Computed values

At the PBEsol level, Sr2ZnO3 (space group Pnma) shows a transverse speed of sound in a polycrystal of 3.056 km/s and an elastic Debye temperature of 416.9 K.

At the PBEsol+D3(BJ) level, GaP (space group P42/mnm) shows a calculated band gap of 1.08 eV. In experiments on GaP (phase not stated), the band gap is 2.24 eV (indirect, approximate).